First-principles data

ZrBi [Cmcm] by r2SCAN+rVV10 → E$_f$ -0.51 eV atom⁻¹